First-principles data

| compound | case | method | remark | result |
|---|---|---|---|---|
| bare Co(0001) substrate | ordered monolayer of the thiol C6H5F9S (R-SH → RS* + ½ H2, R = 1H,1H,2H,2H-perfluorohexyl), areal density 3.17 nm⁻², 1-molecule supercell | r2SCAN+rVV10 on rev-vdW-DF2 geometries | not checked against measurements | per-molecule reaction energy ΔEr (from the uncoated surface and gaseous reactant, ΔEr < 0 favorable) -2.16 eV; substrate work function before coating 5.14 eV |
| bare Ir(111) substrate | ordered monolayer of the thiol C11H24OS (R-SH → RS* + ½ H2, R = 11-hydroxyundecyl), areal density 3.93 nm⁻², 1-molecule supercell | rev-vdW-DF2 | not checked against measurements; a thicker slab probably binds a little more strongly | per-molecule reaction energy ΔEr (from the uncoated surface and gaseous reactant, ΔEr < 0 favorable) -2.73 eV; reaction energy per unit area relative to the uncoated surface and gas-phase molecules (negative = favorable) -10.7 eV/nm² |
| bare TiC(100) | ordered monolayer of the carboxylic acid C5H10O2 (R-COOH → RCOO* + ½ H2, R = butyl), 5.36 molecules per nm², 1 per cell | optB88-vdW on rev-vdW-DF2 geometries | not checked against measurements | per-molecule reaction energy ΔEr (from the uncoated surface and gaseous reactant, ΔEr < 0 favorable) -1.53 eV |
| bare Pt(111) substrate | ordered monolayer of the amine C10H6F17N (R-NH2 → RNH2*, R = 1H,1H,2H,2H-perfluorodecyl), areal density 3 nm⁻², 1-molecule supercell | r2SCAN+rVV10 on rev-vdW-DF2 geometries | not checked against measurements | per-molecule reaction energy ΔEr (from the uncoated surface and gaseous reactant, ΔEr < 0 favorable) -2.29 eV; substrate work function before coating 5.84 eV |
| bare W(110) substrate | ordered monolayer of the carboxylic acid C11H5F17O2 (R-COOH → RCOO* + ½ H2, R = 1H,1H,2H,2H-perfluorodecyl), areal density 2.36 nm⁻², 1-molecule supercell | r2SCAN+rVV10 on rev-vdW-DF2 geometries | not checked against measurements; a carboxylate has bent over, and binds through its carbon too | per-molecule reaction energy ΔEr (from the uncoated surface and gaseous reactant, ΔEr < 0 favorable) -3.15 eV |
| bare Ni(111) substrate | ordered monolayer of the thiol C12H10S (R-SH → RS* + ½ H2, R = biphenyl-4-yl), areal density 3.21 nm⁻², 1-molecule supercell | r2SCAN+rVV10 on rev-vdW-DF2 geometries | not checked against measurements | per-molecule reaction energy ΔEr (from the uncoated surface and gaseous reactant, ΔEr < 0 favorable) -2.53 eV; substrate work function before coating 5.01 eV |
| unpassivated tetragonal W2N(001) slab with the β-Mo2N structure | ordered monolayer of the thiol C12H26S (R-SH → RS* + ½ H2, R = dodecyl), areal density 5.46 nm⁻², 1-molecule supercell | BEEF-vdW on rev-vdW-DF2 geometries | not checked against measurements; the uncoated surface has a lower, rebuilt form | per-molecule reaction energy ΔEr (from the uncoated surface and gaseous reactant, ΔEr < 0 favorable) -2.52 eV |
| bare AlN(10-10) | ordered monolayer of the thiol C12H10S (R-SH → RS* + H*, R = biphenyl-4-yl, H* on a surface anion), 4.32 molecules per nm², 2 per cell | r2SCAN+rVV10 on rev-vdW-DF2 geometries | not checked against measurements | per-molecule reaction energy ΔEr (from the uncoated surface and gaseous reactant, ΔEr < 0 favorable) -3.82 eV |
| bare NiAl(110) | ordered monolayer of the amine C8H19N (R-NH2 → RNH2*, R = octyl), 4.33 molecules per nm², 1 per cell | BEEF-vdW on rev-vdW-DF2 geometries | not checked against measurements | per-molecule reaction energy ΔEr (from the uncoated surface and gaseous reactant, ΔEr < 0 favorable) -1.06 eV; substrate work function before coating 4.93 eV |
| bare Rh(111) substrate | ordered monolayer of the alcohol C4H10O (R-OH → RO* + ½ H2, R = butyl), areal density 5.36 nm⁻², 1-molecule supercell | r2SCAN+rVV10 on rev-vdW-DF2 geometries | not checked against measurements | per-molecule reaction energy ΔEr (from the uncoated surface and gaseous reactant, ΔEr < 0 favorable) -0.61 eV; substrate work function before coating 5.25 eV |
| clean β-Ga2O3 (010) surface | ordered monolayer of the thiol C18H38S (R-SH → RS* + H*, R = octadecyl, H* on a surface anion), areal density 1.46 nm⁻², 1-molecule supercell | BEEF-vdW on rev-vdW-DF2 geometries | not checked against measurements; the uncoated surface has a lower, rebuilt form; includes a rearrangement of the surface | per-molecule reaction energy ΔEr (from the uncoated surface and gaseous reactant, ΔEr < 0 favorable) -3.81 eV |
| pristine (10-10) face of GaN | ordered monolayer of the phosphonic acid C6H2F5O3P (R-PO(OH)2 → RPO3H* + H*, R = pentafluorophenyl, H* on a surface anion), areal density 2.43 nm⁻², 2-molecule supercell | rev-vdW-DF2 | not checked against measurements; protons moved, so the layer isn't quite the equation's product | per-molecule reaction energy ΔEr (from the uncoated surface and gaseous reactant, ΔEr < 0 favorable) -5.41 eV; reaction energy per unit area relative to the uncoated surface and gas-phase molecules (negative = favorable) -13.2 eV/nm² |
| bare Ti(0001) substrate | ordered monolayer of the amine C8H19N (R-NH2 → RNH2*, R = octyl), areal density 3.85 nm⁻², 2-molecule supercell | rev-vdW-DF2 | not checked against measurements; r2SCAN+rVV10's magnetism here may be an artefact; without spin, though the layer may be magnetic | per-molecule reaction energy ΔEr (from the uncoated surface and gaseous reactant, ΔEr < 0 favorable) -1.73 eV; reaction energy per unit area relative to the uncoated surface and gas-phase molecules (negative = favorable) -6.6 eV/nm² |
| pristine (100) face of TiN | ordered monolayer of the carboxylic acid C12H25NO2 (R-COOH → RCOO* + ½ H2, R = 11-aminoundecyl), areal density 3.2 nm⁻², 2-molecule supercell | BEEF-vdW on rev-vdW-DF2 geometries | not checked against measurements | per-molecule reaction energy ΔEr (from the uncoated surface and gaseous reactant, ΔEr < 0 favorable) -2.83 eV; substrate work function before coating 3.14 eV |
| clean wurtzite ZnO(10-10) slab | ordered monolayer of the phosphonic acid C11H25O4P (R-PO(OH)2 → RPO3H* + H*, R = 11-hydroxyundecyl, H* on a surface anion), areal density 2.39 nm⁻², 2-molecule supercell | rev-vdW-DF2 | not checked against measurements; protons moved, so the layer isn't quite the equation's product | per-molecule reaction energy ΔEr (from the uncoated surface and gaseous reactant, ΔEr < 0 favorable) -4.02 eV; reaction energy per unit area relative to the uncoated surface and gas-phase molecules (negative = favorable) -9.6 eV/nm² |
| bare Au(111) substrate | ordered monolayer of the carboxylic acid C7H6O2 (R-COOH → RCOO* + ½ H2, R = phenyl), areal density 4.58 nm⁻², 2-molecule supercell | r2SCAN+rVV10 on rev-vdW-DF2 geometries | not checked against measurements; without the herringbone reconstruction | per-molecule reaction energy ΔEr (from the uncoated surface and gaseous reactant, ΔEr < 0 favorable) -0.22 eV; substrate work function before coating 5.29 eV |
| Si(111), with one OH on each top Si atom | ordered monolayer of the aminosilane C22H49NSi (O-H* + R-SiMe2(NMe2) → O-SiMe2R* + HNMe2, R = octadecyl), 3.13 molecules per nm², 2 per cell | r2SCAN+rVV10 on rev-vdW-DF2 geometries | not checked against measurements | per-molecule reaction energy ΔEr (from the uncoated surface and gaseous reactant, ΔEr < 0 favorable) -1.78 eV |
| pristine (100) face of MgO | ordered monolayer of the alcohol C18H38O (R-OH → RO* + H*, R = octadecyl, H* on a surface anion), areal density 3.25 nm⁻², 2-molecule supercell | BEEF-vdW on rev-vdW-DF2 geometries | not checked against measurements; protons moved, so the layer isn't quite the equation's product | per-molecule reaction energy ΔEr (from the uncoated surface and gaseous reactant, ΔEr < 0 favorable) -1.66 eV |
| bare Ta(110) substrate | ordered monolayer of the carboxylic acid C12H22O2 (R-COOH → RCOO* + ½ H2, R = undec-10-enyl), areal density 4.35 nm⁻², 1-molecule supercell | optB88-vdW on rev-vdW-DF2 geometries | not checked against measurements; a carboxylate has bent over, and binds through its carbon too | per-molecule reaction energy ΔEr (from the uncoated surface and gaseous reactant, ΔEr < 0 favorable) -4.48 eV |
| bare WC(0001), ending in W | ordered monolayer of the carboxylic acid C7H6O2 (R-COOH → RCOO* + ½ H2, R = phenyl), areal density 4.55 nm⁻², 2-molecule supercell | r2SCAN+rVV10 on rev-vdW-DF2 geometries | not checked against measurements | per-molecule reaction energy ΔEr (from the uncoated surface and gaseous reactant, ΔEr < 0 favorable) -2.41 eV; substrate work function before coating 5.15 eV |
| pristine (100) face of ZrN | ordered monolayer of the carboxylic acid C9H18O2 (R-COOH → RCOO* + ½ H2, R = octyl), areal density 4.77 nm⁻², 1-molecule supercell | BEEF-vdW on rev-vdW-DF2 geometries | not checked against measurements | per-molecule reaction energy ΔEr (from the uncoated surface and gaseous reactant, ΔEr < 0 favorable) -3.26 eV; substrate work function before coating 2.71 eV |
| rutile TiO2, clean (110) surface | ordered monolayer of the phosphonic acid C11H25O3P (R-PO(OH)2 → RPO3H* + H*, R = undecyl, H* on a surface anion), areal density 2.61 nm⁻², 1-molecule supercell | BEEF-vdW on rev-vdW-DF2 geometries | not checked against measurements; sensitive to the slab's thickness | per-molecule reaction energy ΔEr (from the uncoated surface and gaseous reactant, ΔEr < 0 favorable) -2.60 eV |
| bare Al(111) substrate | ordered monolayer of the alkyne C20H38 (R-C≡CH → RCC* + ½ H2, R = octadecyl), areal density 4.84 nm⁻², 1-molecule supercell | rev-vdW-DF2 | not checked against measurements; a thicker slab binds a little more weakly | per-molecule reaction energy ΔEr (from the uncoated surface and gaseous reactant, ΔEr < 0 favorable) -1.92 eV; reaction energy per unit area relative to the uncoated surface and gas-phase molecules (negative = favorable) -9.3 eV/nm² |
| pristine (110) face of RuO2 | ordered monolayer of the carboxylic acid C9H18O2 (R-COOH → RCOO* + H*, R = octyl, H* on a surface anion), areal density 5.1 nm⁻², 2-molecule supercell | r2SCAN+rVV10 on rev-vdW-DF2 geometries | not checked against measurements; r2SCAN+rVV10's magnetism here may be an artefact; not every molecule is bonded to the surface; protons moved, so the layer isn't quite the equation's product; without spin, though the layer may be magnetic | per-molecule reaction energy ΔEr (from the uncoated surface and gaseous reactant, ΔEr < 0 favorable) -2.52 eV |
| bare tetragonal SrTiO3(001), SrO-ended | ordered monolayer of the carboxylic acid C19H38O2 (R-COOH → RCOO* + H*, R = octadecyl, H* on a surface anion), 3.3 molecules per nm², 1 per cell | rev-vdW-DF2 | not checked against measurements | per-molecule reaction energy ΔEr (from the uncoated surface and gaseous reactant, ΔEr < 0 favorable) -3.69 eV; reaction energy per unit area relative to the uncoated surface and gas-phase molecules (negative = favorable) -12.2 eV/nm² |
| bare (0001)-oriented α-Al2O3 substrate | ordered monolayer of the thiol C18H38S (R-SH → RS* + H*, R = octadecyl, H* on a surface anion), areal density 3.41 nm⁻², 2-molecule supercell | rev-vdW-DF2 | not checked against measurements | per-molecule reaction energy ΔEr (from the uncoated surface and gaseous reactant, ΔEr < 0 favorable) -2.88 eV; reaction energy per unit area relative to the uncoated surface and gas-phase molecules (negative = favorable) -9.8 eV/nm² |
| hydroxylated monoclinic ZrO2(-111), with 4.5 bridging OH per nm² | ordered monolayer of the silanetriol C10H7F17O3Si (O-H* + R-Si(OH)3 → O-Si(OH)2R* + H2O, R = 1H,1H,2H,2H-perfluorodecyl), 2.25 molecules per nm², 1 per cell | r2SCAN+rVV10 on rev-vdW-DF2 geometries | not checked against measurements; the silanes aren't cross-linked; protons moved, so the layer isn't quite the equation's product; includes a rearrangement of the surface | per-molecule reaction energy ΔEr (from the uncoated surface and gaseous reactant, ΔEr < 0 favorable) -2.43 eV |
| pristine (110) face of RuAl | ordered monolayer of the thiol C11H24S (R-SH → RS* + ½ H2, R = undecyl), areal density 3.19 nm⁻², 2-molecule supercell | optB88-vdW on rev-vdW-DF2 geometries | not checked against measurements; r2SCAN+rVV10's magnetism here may be an artefact | per-molecule reaction energy ΔEr (from the uncoated surface and gaseous reactant, ΔEr < 0 favorable) -3.23 eV |
| bare Cu(100) substrate | ordered monolayer of the thiol C6H5F9S (R-SH → RS* + ½ H2, R = 1H,1H,2H,2H-perfluorohexyl), areal density 2.25 nm⁻², 1-molecule supercell | rev-vdW-DF2 | not checked against measurements; without the metal adatoms that real thiolates bind | per-molecule reaction energy ΔEr (from the uncoated surface and gaseous reactant, ΔEr < 0 favorable) -1.90 eV; reaction energy per unit area relative to the uncoated surface and gas-phase molecules (negative = favorable) -4.3 eV/nm² |
| hexagonal La2O3, clean (0001) surface | ordered monolayer of the sulfonic acid C4H10O3S (R-SO3H → RSO3* + H*, R = butyl, H* on a surface anion), areal density 4.99 nm⁻², 2-molecule supercell | rev-vdW-DF2 | not checked against measurements; includes a rearrangement of the surface | per-molecule reaction energy ΔEr (from the uncoated surface and gaseous reactant, ΔEr < 0 favorable) -2.29 eV; reaction energy per unit area relative to the uncoated surface and gas-phase molecules (negative = favorable) -11.4 eV/nm² |
| Ge(111), with one H on each top Ge atom | ordered monolayer of the alkyne C12H5F17 (Ge-H* + R-C≡CH → Ge-CH=CHR*, R = 1H,1H,2H,2H-perfluorodecyl), 2.89 molecules per nm², 2 per cell | BEEF-vdW on rev-vdW-DF2 geometries | not checked against measurements | per-molecule reaction energy ΔEr (from the uncoated surface and gaseous reactant, ΔEr < 0 favorable) -2.65 eV |